Calculated properties

Formula  Symmetry  System  Functional  Remark  Result
galena (lead sulfide)  Fm-3m, no. 225  B_Pb  r2SCAN+rVV10 with HSE06 band edges + a hydrogenic model with r2SCAN's band mass  spin-orbit coupling matters here, and is left out; this method missed its lab check  donor level (+/0) above Ev 0.80 eV; donor level (+/0) below Ec 0.00 eV
Ni_P in single-layer phosphorene without substrate  -  -  r2SCAN+rVV10  depends on the cell's size; such values missed their lab check  donor level (+/0) above Ev -0.29 eV; donor level (+/0) below Ec 1.33 eV; (+1/0) transition level referenced to vacuum -5.49 eV
2H-molybdenum ditelluride  P6_3/mmc, no. 194  I_Te  DD-RSH-CAM  this method missed its lab check  donor level (+/0) above Ev 0.72 eV; donor level (+/0) below Ec 0.42 eV; acceptor level (0/-) above Ev 0.99 eV; acceptor level (0/-) below Ec 0.15 eV
corundum (alumina)  -  Hf_Al–V_O complex, in its lowest form at each charge  DD-r2SCAN  not checked against measurements  donor level (+/0) above Ev 6.53 eV; ∂(ε(+1/0) − E_VBM)/∂P 7 meV/GPa; ∂(E_CBM − ε(+1/0))/∂P 43 meV/GPa
beta-gallium oxide  -  Na_Ga, on the 4i site with 6 O neighbours at a mean 1.99 Å  DD-RSH-CAM  the host's gap may be too wide  transition level (4+/+) above Ev 1.17 eV; transition level (4+/+) below Ec 4.55 eV; donor level (+/0) above Ev 1.91 eV; donor level (+/0) below Ec 3.82 eV; acceptor level (0/-) above Ev 2.52 eV; acceptor level (0/-) below Ec 3.21 eV
Al2SbAs  P-4m2, no. 115  P_Al, an ordered alloy  DD-RSH-CAM  spin-orbit coupling matters here, and is left out  double donor level (2+/+) above Ev 0.38 eV; double donor level (2+/+) below Ec 1.05 eV; donor level (+/0) above Ev 0.72 eV; donor level (+/0) below Ec 0.70 eV
In3AlAs4  P-43m, no. 215  Ag_In, an ordered alloy  DD-RSH-CAM  spin-orbit coupling matters here, and is left out; may be too deep; less sure for a partly filled d or f shell  acceptor level (0/-) above Ev 0.39 eV; acceptor level (0/-) below Ec 0.76 eV; double acceptor level (-/2-) above Ev 0.79 eV; double acceptor level (-/2-) below Ec 0.36 eV
wurtzite beryllium oxide  -  Er_Be  DD-RSH-CAM  the host's gap may be too wide; the carriers may be the host's own; this method missed its lab check; 4f levels left out  donor level (+/0) above Ev 9.30 eV; donor level (+/0) below Ec 2.36 eV
2H-aluminum nitride  -  Ga_Al–Si_Al complex, in its lowest form at each charge  DD-r2SCAN  its two charges lie on unlike sites or axes; not checked against measurements  transition level (+/-) above Ev 6.08 eV; ∂(ε(+1/-1) − E_VBM)/∂P 24 meV/GPa; ∂(E_CBM − ε(+1/-1))/∂P 20 meV/GPa
monoclinic ZrO2  P21/c  Ge on Zr's site next to N on O's site, in its lowest form at each charge  HSE06  its two charges lie on unlike sites or axes; not checked against measurements  transition level (+/-) above Ev 2.22 eV; ∂(ε(+1/-1) − E_VBM)/∂P 3 meV/GPa; ∂(E_CBM − ε(+1/-1))/∂P -6 meV/GPa
zinc-blende GaAs  F-43m  Ru on Ga's site, in its lowest form at each charge  DD-r2SCAN  -  donor level (+/0) above Ev 0.70 eV; ∂(ε(+1/0) − E_VBM)/∂P -3 meV/GPa; ∂(E_CBM − ε(+1/0))/∂P 117 meV/GPa
Ir interstitial defect in hydrogenated amorphous silicon nitride with excess Si (SiN:H, 13 at.% H)  -  mean over cells' lowest sites  r²SCAN  not checked against measurements; the glass is a bond-switching model; an electronic state is unsure  donor level (+/0) above Ev 0.71 eV; acceptor level (0/-) above Ev 1.06 eV
Al4Sb3As  P-43m  Sr on Al's site, an ordered alloy  DD-RSH-CAM  spin-orbit coupling matters here, and is left out; this method missed its lab check  acceptor level (0/-) above Ev 0.48 eV; acceptor level (0/-) below Ec 0.99 eV
sinoite (disilicon dinitride oxide)  -  C_N–V_O complex, in its lowest form at each charge  DD-r2SCAN  not checked against measurements  donor level (+/0) above Ev 2.65 eV; ∂(ε(+1/0) − E_VBM)/∂P -83 meV/GPa; ∂(E_CBM − ε(+1/0))/∂P 146 meV/GPa
zirconium silicate  I4_1/amd, no. 141  Ta_Si  r2SCAN with HSE06 band edges  spin-orbit coupling matters here, and is left out; less sure for a partly filled d or f shell; the carriers may be the host's own; a charge may not be stable; the host's gap may be too narrow; this method missed its lab check  transition level (0/2-) above Ev 5.86 eV; transition level (0/2-) below Ec 0.59 eV; triple acceptor level (2-/3-) above Ev 6.15 eV; triple acceptor level (2-/3-) below Ec 0.30 eV
cassiterite (tin dioxide)  -  Ga_Sn, net spin 1 μB at charge 0 and 0 μB at charge -1  DD-r2SCAN  -  acceptor level (0/-) above Ev 1.36 eV; acceptor level (0/-) below Ec 2.63 eV
Ca-for-Mo substitution in a freestanding 2H-phase MoS2 monolayer  -  -  HSE06  such values missed their lab check  acceptor level (0/-) above Ev 1.06 eV; acceptor level (0/-) below Ec 1.16 eV; (0/-1) transition level referenced to vacuum -5.31 eV
YAl3N4  Cm  Ag on Al's site, an ordered alloy, on the 2a site with 4 N neighbours at a mean 1.96 Å  G0W0@r2SCAN + r2SCAN relaxation energies  less sure for a partly filled d or f shell; the host's gap may be too narrow; not converged with the cell's size; not checked against measurements  double acceptor level (-/2-) above Ev 1.44 eV
diamond-cubic Ge  Fd-3m  vacancy of Ge next to a vacancy of Ge, net spin 2 μB at charge -2 and 1 μB at charge -3  DD-r2SCAN  the spin is unsure; a lower electronic state was found; less sure for a partly filled level  triple acceptor level (2-/3-) above Ev 0.46 eV; triple acceptor level (2-/3-) below Ec 0.24 eV
C  Fd-3m  In on C's site, net spin 2 μB at charge +1 and 1 μB at charge 0  r²SCAN  this method missed its lab check  donor level (+/0) above Ev 0.40 eV; donor level (+/0) below Ec 3.96 eV
stibnite antimony trisulfide  -  Pd_i  HSE06  a lower state may be missing; less sure for a partly filled d or f shell; a charge may not be stable; this method missed its lab check  transition level (4+/2+) above Ev 0.25 eV; transition level (4+/2+) below Ec 1.59 eV
cubic boron phosphide  -  Bi_B  DD-RSH-CAM  spin-orbit coupling matters here, and is left out  double donor level (2+/+) above Ev 0.79 eV; double donor level (2+/+) below Ec 1.16 eV; donor level (+/0) above Ev 1.28 eV; donor level (+/0) below Ec 0.67 eV
extra antimony atom in phosphosilicate glass with a 1:8 P-to-Si ratio  -  mean over cells' lowest sites  HSE06 on r2SCAN geometries  not checked against measurements; the glass is a bond-switching model  triple donor level (3+/2+) above Ev 1.67 eV; double donor level (2+/+) above Ev 2.56 eV; donor level (+/0) above Ev 3.85 eV; acceptor level (0/-) above Ev 5.00 eV
monoclinic hafnium oxide  -  C_O–La_Hf complex, on the O site with 4 Hf neighbours at a mean 2.20 Å, net spin 0 μB at charge -1 and 1 μB at charge -2, in a metastable form at charge -1  r²SCAN  a lower electronic state was found; this method missed its lab check  double acceptor level (-/2-) above Ev 1.89 eV; double acceptor level (-/2-) below Ec 2.70 eV
luzonite-type Ga3AlAs4  -  O_As, an ordered alloy  r2SCAN with HSE06 band edges  this method missed its lab check  transition level (+/-) above Ev 0.98 eV; transition level (+/-) below Ec 0.69 eV
quartz (silica)  P3_221, no. 154  Mg_Si–S_O complex, in its lowest form at each charge  HSE06  not checked against measurements  acceptor level (0/-) above Ev 3.92 eV; ∂(ε(0/-1) − E_VBM)/∂P 120 meV/GPa; ∂(E_CBM − ε(0/-1))/∂P -15 meV/GPa
W atom dissolved interstitially in amorphous Ta3N5  -  mean over cells' lowest sites  r2SCAN+rVV10 on r2SCAN geometries  not checked against measurements; a learned potential made the glass; charge or spin leaves the guest in some cells; an electronic state is unsure  transition level (4+/2+) above Ev 1.26 eV
an extra Ir atom in borosilicate glass with four B to 15 Si  -  mean over cells' lowest sites  PBEsol on r2SCAN geometries  not checked against measurements; the glass is a bond-switching model  double donor level (2+/+) above Ev 0.55 eV; donor level (+/0) above Ev 2.09 eV; acceptor level (0/-) above Ev 3.39 eV
zinc-blende silicon carbide  -  N_C–V_Si complex, in its lowest form at each charge  DD-r2SCAN  the spin is unsure; not checked against measurements  donor level (+/0) above Ev 0.11 eV; ∂(ε(+1/0) − E_VBM)/∂P 1 meV/GPa; ∂(E_CBM − ε(+1/0))/∂P -2 meV/GPa
interstitial Ti atom in fluorinated silicate glass (SiOF) containing 7% F  -  mean over cells' lowest sites  r2SCAN+rVV10 on r2SCAN geometries  not checked against measurements; the glass is a bond-switching model  triple donor level (3+/2+) above Ev 0.23 eV; double donor level (2+/+) above Ev 3.07 eV; donor level (+/0) above Ev 4.15 eV
an adatom of Cl on free-standing monolayer ZrNCl (β)  -  -  r2SCAN+rVV10  such values missed their lab check  acceptor level (0/-) above Ev 1.89 eV; acceptor level (0/-) below Ec 0.30 eV; (0/-1) transition level referenced to vacuum -5.06 eV
free-standing 2H-WTe2 monolayer with an adsorbed F atom  -  -  rev-vdW-DF2  such values missed their lab check  transition level (+/-) above Ev 0.22 eV; transition level (+/-) below Ec 0.88 eV; (+1/-1) transition level referenced to vacuum -4.68 eV